ωB97M-V/SMD//B3LYP-D4 with no outer waters predicts that the [Sb(C₂H₄NO₂)(OH)₂(H₂O)] species in an aqueous medium (roughly square pyramidal, singlet, ligand bound by 1 amine N and 1 carboxyl O; ligand, in any protonation state: glycinate) has a Sb–O(carboxy) WBI of 0.46, a Wiberg bond order between antimony and the ligand's amine nitrogen of 0.28, a lowest Sb–OH Wiberg bond index of 0.64, a Sb–OH Wiberg bond order (highest value) of 0.69 and a Wiberg bond index for Sb–O(aqua) of 0.09.